Simulation summary

When aqueous H2O2 oxidation of the Si-H bond of SiH2(NH2)-H, a model cluster for H-rich nitride or polysilazane (3 further explicit waters, etchant at 1 mol/L, multistep oxidation) is calculated with ωB97M-V/SMD//B3LYP-D4 (remark: this method missed its lab check; no saddle was found, so a constrained structure stands in for it), the electronic energy change from the separated reactants to the first transition state (forming the Si-O bond) is 21.0 kJ/mol. We ran ωB97M-V/SMD//B3LYP-D4 on the aqueous cleavage of the Sn-O bond of Sn(OH)3-OGa(OH)2(H2O) (a cluster model of an oxide of In, Ga, Zn or Sn, such as IGZO or ITO) by H2O2 (keeping its O-O bond) (3 further explicit waters, etchant at 1 mol/L, a path on which the metal first binds the new group) (remark: this method missed its lab check; includes the metal's uptake of water; the metal may hold too few waters; forms with a further bridge, which can be much lower, were left out) and found that its electronic energy change from the separated reactants to the first transition state (forming the Sn-O bond) is -122.4 kJ/mol, its electronic energy of the 1st intermediate (target bond intact, non-water ligand added to the metal) minus the sum of the electronic energies of the isolated reactants is -139.4 kJ/mol and its electronic energy of the second saddle point (H transfer) relative to the separated-reactant asymptote is -128.2 kJ/mol. We ran ωB97M-V/SMD//B3LYP-D4 on the aqueous cleavage of the Ti-N bond of Ti(NH2)3-NHTi(NH2)3 (a cluster model of a nitrogen-rich nitride of Ti) by H2O2 (keeping its O-O bond) (3 further explicit waters, etchant at 1 mol/L, a path on which the metal first binds the new group) (remark: this method missed its lab check; includes the metal's uptake of water; the metal may hold too few waters; forms with a further bridge, which can be much lower, were left out) and found that its electronic energy change from the separated reactants to the first transition state (forming the Ti-O bond) is -453.1 kJ/mol and its third-transition-state electronic energy ΔE measured from the isolated reactants (Ti–O bond making) is -505.3 kJ/mol. We ran ωB97M-V/SMD//B3LYP-D4 on Si-Si scission by OH⁻(aq) (Si model cluster: Si(SiH3)F2-SiH3) (no further explicit waters, etchant at 1 mol/L, associative path) (remark: this method missed its lab check; no saddle was found, so a constrained structure stands in for it; with so few waters the separated reactants lie too high, so the etchant seems too reactive) and found that its electronic energy change from the separated reactants to the first transition state (forming the Si-O bond) is -10.4 kJ/mol.